First-principles data

Task: estimate the DFT (PBEsol) result for cubic ScPdAuZn (F-43m, no. 216).
Answer: bulk elastic modulus 134 GPa

Q: What does r2SCAN meta-GGA give for Hg3ZnTe4 (I-42m)?
A: The cell parameter a is 6.503 Å and the lattice parameter c is 12.75 Å.

Q: What does rMS-RPBEl give for the (110) face of tetragonal ordered Ta0.5Nb0.5Mo (P4/mmm, no. 123) (6.8 Å thin film) (remark: doubtful: it includes the strain energy of another functional's geometry)?
A: The γ_surf is 2.88 J/m^2.

Task: estimate the r2SCAN0 result for Kr_i (q = 0) in trigonal SrMnTeO6 (P312, no. 149) (supercell of 27 atoms).
Answer: calculated maximum gap around the Fermi energy 4.114 eV, calculated HOMO-LUMO energy gap ΔE_HL 4.114 eV, cell spin magnetic moment 9 μ_B and maximum site-projected spin moment 2.855 μ_B

Q: What does HSE06 hybrid DFT give for rock salt ZnO?
A: The calculated maximum gap around the Fermi energy is 2.709 eV and the calculated HOMO-LUMO energy gap ΔE_HL is 2.709 eV.
Experiment gives ZnO (P63mc) a band gap of 3.3 eV (298 K).

Task: estimate the DFT (PBEsol) result for PdNiGe (P4/nmm).
Answer: near-Fermi-level density of states (DOS, window half-width ≈ 0.4 eV) 0.223 states/eV per atom

Task: estimate the r2SCAN meta-GGA result for tetragonal Bi2MoO6 (P42/mnm, no. 136).
Answer: cell parameter a 5.033 Å and lattice parameter c 10.28 Å

Q: What does r2SCAN+rVV10 give for monoclinic TiV6Mn2 (C2/m, no. 12)?
A: The near-Fermi-level density of states (DOS, window half-width ≈ 0.2 eV) is 0.942 states/eV per atom.

Q: What does DFT (PBEsol) give for Au6In (R-3) (remark: doubtful)?
A: The lattice parameter c is 2.861 Å.

Q: What does rMS-RPBEl give for the (010) face of monoclinic Y2Cr2C3 (C2/m, no. 12) (6.7 Å thin film) (remark: doubtful: it includes the strain energy of another functional's geometry)?
A: The γ_surf is 1.96 J/m^2.

Task: estimate the HSE12s+SOC result for the (001) face of tetragonal MgZrSb (I4/mmm, no. 139) (22.1 Å thin film).
Answer: near-Fermi-level density of states (DOS, window half-width ≈ 0.2 eV) 0.465 states/eV per atom

Q: What does DFT (PBEsol) give for the (110) surface of Sr2Ni3 (Cmce) (6.7 Å film)?
A: The work function φ is 2.88 eV.

Q: What does r2SCAN+rVV10 give for Va_Cu (q = 0) in tetragonal TaIr2Cu (I4/mmm, no. 139) (32-site supercell, all Δμ = 0 relative to the elemental phases)?
A: The formation enthalpy is 1.72 eV.

Task: estimate the DFT (PBEsol) result for the (110) face of cubic TaMnFeSn (F-43m, no. 216) (10.7 Å thin film).
Answer: calculated band gap 0.00 eV

Q: What does r2SCAN meta-GGA give for the (10-10) face of hexagonal SrCaGe (P-62m, no. 189) (20.8 Å thin film) (remark: doubtful)?
A: The work function φ is 2.15 eV.

Q: What does HSEsol give for monoclinic Hf2InTe4 (P2/m, no. 10)?
A: The near-Fermi-level density of states (DOS, window half-width ≈ 0.4 eV) is 0.346 states/eV per atom.

Task: estimate the MS2 result for the (010) face of orthorhombic KLi2As (Pmmn, no. 59) (9.9 Å thin film).
Answer: valence band maximum below the vacuum level 3.09 eV

Task: estimate the r2SCAN meta-GGA result for Ta_Co in tetragonal CoSn2 (I4/mcm, no. 140) (1 out of 8).
Answer: cell parameter a 6.424 Å, lattice parameter c 5.421 Å, mean dopant-site bond length (CN = 10) 2.810 Å and per-atom volume change ΔV/V_0 3.479 %

Task: estimate the r2SCAN+SOC result for the (110) surface of GaBi2 (I4/mmm) (13.2 Å film).
Answer: work function φ 4.00 eV

Task: estimate the WC result for the (110) face of tetragonal ordered CuS0.5Te0.5 (I-42d, no. 122) (7.7 Å thin film).
Answer: near-Fermi-level density of states (DOS, window half-width ≈ 0.2 eV) 0.515 states/eV per atom

Q: What does DFT (PBEsol) give for the (010) face of orthorhombic AgCu5 (Cmmm, no. 65) (5.5 Å thin film)?
A: The γ_surf is 1.91 J/m^2.

Task: estimate the DFT (PBEsol) result for Pb_Ga in monoclinic Ca3Ga2P4 (C2/c, no. 15) (Pb doping level: 12.5%).
Answer: cell spin magnetic moment 0.998 μ_B and maximum site-projected spin moment 0.102 μ_B

Q: What does DFT-LDA give for the (100) face of tetragonal YNi2B2C (I4/mmm, no. 139) (7.0 Å thin film)?
A: The near-Fermi-level density of states (DOS, window half-width ≈ 0.2 eV) is 0.502 states/eV per atom.

Task: estimate the DFT (PBEsol) result for monoclinic Al3Ga5As7Sb (Pm, no. 6) (remark: doubtful: the gap is so narrow that the bands may be inverted).
Answer: hole effective mass (harmonic mean over directions) 0.121 m_0

Q: What does HISS give for a (110) surface slab of TiPt (around 8 angstroms thick, outermost platinum swapped out for gold)?
A: The work function φ is 4.40 eV.

Q: What does r2SCAN+SOC give for tetragonal Hf3TiC2N2 (P4/mmm, no. 123)?
A: The near-Fermi-level density of states (DOS, window half-width ≈ 0.4 eV) is 0.274 states/eV per atom.

Q: What does HSE06 hybrid DFT give for the (101) face of tetragonal Pt4AuCu (P4/mmm, no. 123) (10.7 Å thin film)?
A: The calculated band gap is 0.00 eV.

Q: What does DFT (PBEsol) give for tetragonal Ti2IrSi2 (P4/mbm, no. 127)?
A: The lowest ω_opt(Γ) (< 0 if imaginary) is 82.57 cm⁻¹.

Task: estimate the r2SCAN meta-GGA result for Fe_Co in orthorhombic CoNiSi4 (Pmmn, no. 59) (1 out of 4).
Answer: substitution energy E_sub 0.74 eV

Task: estimate the SevenNet-l3i5 (machine-learned potential) result for the (001) face of tetragonal GdRu4Sn6 (I-42m, no. 121) (9.8 Å thin film).
Answer: γ_surf 0.93 J/m^2

Task: estimate the r2SCAN meta-GGA result for the (110) surface of PdAg4Sn (C2/m) (7.6 Å film).
Answer: near-Fermi-level density of states (DOS, window half-width ≈ 0.2 eV) 0.333 states/eV per atom

Q: What does HISS give for the (10-10) face of hexagonal MnFeAs (P-62m, no. 189) (21.4 Å thin film)?
A: The calculated band gap is 0.00 eV.